Simulation summary

gaseous Cr(CH2tBu)4 (CH2tBu has SMILES CC(C)(C)[CH2-]) (from the crystal with space group Pbca, 8 formula units per primitive cell, an ordered model of a disordered crystal) was studied in r2SCAN on an unrelaxed geometry taken from a crystal, where its energy of the S = 0 state relative to the S = 1 state equals 186 kJ/mol and its energy of the S = 2 state relative to the S = 1 state equals 307 kJ/mol.